DFT results

formula; space group; case; method; remark; surface energy γ [J/m^2]
W₄Mo(0001) surface; R3̄m, No. 166; 9.1 Å film; AM05; doubtful: it includes the strain energy of another functional's geometry; 4.13
Ag₂CuIn(112̄0) surface; P3m1, No. 156; 7.4 Å film; r²SCAN; doubtful: it includes the strain energy of another functional's geometry; 0.59